TiSnGe2Te2 [P4mm] (+2.4% strain along the [001] axis, no transverse cell relaxation) was studied in DFT-PBEsol, where its density of states within about 0.2 eV of the Fermi level equals 0.457 states/eV per atom, its energy relative to the unstrained cell equals 3.875 meV/atom and its uniaxial stress, positive in tension equals 2.212 GPa.
Within DFT-r2SCAN, TiMo2AlN4 [P3m1] is found to have a density of states within about 0.2 eV of the Fermi level of 0.397 states/eV per atom.
Al4N3As [Pmm2] (on the lattice of Ga4N3As) was studied in rMS-RPBEl, where its density of states within about 0.2 eV of the Fermi level equals 0.095 states/eV per atom.
Within rVV10, PtTe [R-3m] is found to have a density of states within about 0.2 eV of the Fermi level of 0.510 states/eV per atom and a mean Fermi velocity of 7.454 10⁵ m/s.
Within DFT-PBEsol, RhLiTe2 [P-3m1] is found to have a density of states within about 0.2 eV of the Fermi level of 0.313 states/eV per atom, a mean Fermi velocity of 3.892 10⁵ m/s, a shear modulus (Hill average) of 33.46 GPa, a Young's modulus (Hill average) of 83.58 GPa, an elastic constant C11 of 137.1 GPa and an elastic constant C12 of 55.50 GPa.
Measurements on unstrained AlMn (τ, P4/mmm) find an ordered moment of 1.94 μB (for Mn). Within DFT-r2SCAN, τ-AlMn [P4/mmm] (-0.5% uniaxial deformation along [100]) is found to have a density of states within about 0.2 eV of the Fermi level of 0.507 states/eV per atom, a mean Fermi velocity of 5.461 10⁵ m/s, a spin polarisation near the Fermi level of -44.20 %, a largest spin moment on one atom of 2.896 μB, an energy relative to the unstrained cell of 0.208 meV/atom and a uniaxial stress, positive in tension of -1.151 GPa.
Within MS-PBEl, ZnGeAs2 [R3m] (same cell size and shape as ZnSnAs2) is found to have a density of states within about 0.2 eV of the Fermi level of 0.175 states/eV per atom and a mean Fermi velocity of 3.891 10⁵ m/s.
Within v2-sregTM, Mo4Rh3Pt [Fmm2] is found to have a density of states within about 0.2 eV of the Fermi level of 0.647 states/eV per atom.
Within sX-LDA, Zr3Ta [Pmm2] is found to have a density of states within about 0.2 eV of the Fermi level of 0.964 states/eV per atom and a mean Fermi velocity of 4.051 10⁵ m/s.
Within DFT-PBEsol, Zn2Al [Cmmm] is found to have a density of states within about 0.2 eV of the Fermi level of 0.282 states/eV per atom.
Within DFT (LDA), CuPtMg2 [Cmmm] (same cell size and shape as Mg2PtPd) is found to have a density of states within about 0.2 eV of the Fermi level of 0.336 states/eV per atom.
Within DFT (LDA), BiAgKCl6 [C2] (remark: doubtful: the average over energy may be far from the value at the Fermi level itself, and can even change the other way) is found to have a density of states within about 0.2 eV of the Fermi level of 0.572 states/eV per atom.
Al3CuNiLiY3 [P-6] was studied in WC, where its density of states within about 0.2 eV of the Fermi level equals 0.862 states/eV per atom.
Pd2NbHf3 [P4mm] was studied in mBEEF, where its density of states within about 0.2 eV of the Fermi level equals 0.621 states/eV per atom.
Within DFT-PBEsol, Zr4CN3 [P-3m1] is found to have a density of states within about 0.2 eV of the Fermi level of 0.269 states/eV per atom, a shear modulus (Hill average) of 155.2 GPa, a Young's modulus (Hill average) of 386.5 GPa, an elastic constant C11 of 481.5 GPa, an elastic constant C12 of 152.7 GPa and an elastic constant C13 of 116.0 GPa.
LaTi2InC [P4/mmm] was studied in SCAN+rVV10 (remark: doubtful: the cells may be in different spin or electronic states, so their differences needn't come from the stated change), where its density of states within about 0.2 eV of the Fermi level equals 0.693 states/eV per atom.
IrSrO3 [Imma] was studied in r²SCAN+D3(BJ)-ATM, where its density of states within about 0.2 eV of the Fermi level equals 0.729 states/eV per atom.
Within rSCAN, IrLaCa [I4mm] (same cell size and shape as CaLaNi) (remark: doubtful) is found to have a density of states within about 0.2 eV of the Fermi level of 0.624 states/eV per atom and a mean Fermi velocity of 2.265 10⁵ m/s.
Within rev-vdW-DF2, Ti2NbTaC3 [R3m] (same cell size and shape as TaNbW2C3) is found to have a density of states within about 0.2 eV of the Fermi level of 0.492 states/eV per atom.
Within vdW-DF-cx, Co5Si [Cmmm] is found to have a density of states within about 0.2 eV of the Fermi level of 1.286 states/eV per atom, a spin polarisation near the Fermi level of -26.73 % and a largest spin moment on one atom of 1.203 μB.
Mo2Ge [P4/nmm] (on the lattice of Ti2Ge) was studied in DFT (LDA), where its density of states within about 0.2 eV of the Fermi level equals 0.784 states/eV per atom.
Within DFT-HSE06, AgAu4 [I4/mmm] is found to have a density of states within about 0.2 eV of the Fermi level of 0.245 states/eV per atom.
Ag3Ir [Pm-3m] was studied in DFT-HSE06 (remark: doubtful), where its density of states within about 0.2 eV of the Fermi level equals 0.637 states/eV per atom and its mean Fermi velocity equals 5.080 10⁵ m/s.
NiAl7 [Fm-3m] was studied in WC (remark: doubtful: the k-mesh, or the interpolation on it, may be too coarse), where its density of states within about 0.2 eV of the Fermi level equals 0.471 states/eV per atom.